DFT results

compound, space group, case, method, result
VHfTaC3, I4mm, "(110) surface, 6.6 Å film", HSE03, theoretical energy band gap 0.00 eV
AlNiCa, -, "(010)-oriented slab, ~8 Å thick, indexed on the ordered crystal's axes", DFT-PBEsol, lattice constant a 5.394 Å; b-axis lattice constant 5.561 Å; mean NN distance 2.535 Å; thickness between the outermost atoms 6.392 Å